{"compound": "Sr3OTe2", "space_group": "Pnma", "method": "r2SCAN", "density [g/cm³]": 4.69, "energy above competing phases [meV/atom]": 51, "cohesive energy [eV/atom]": 4.43}
{"compound": "Ir2Pb3", "space_group": "R-3c, rhombohedral", "method": "r2SCAN", "density [g/cm³]": 13.86, "energy above competing phases [meV/atom]": 120, "cohesive energy [eV/atom]": 4.42, "states at Fermi level [per eV per atom]": 0.57}